Computed values

LuHBr2 (P6_3/mmc) by rVV10 → formation energy from the elements -1.65 eV/atom
CdZn3Ir2Sr2 (Pm) by r2SCAN+rVV10 → formation energy from the elements -0.23 eV/atom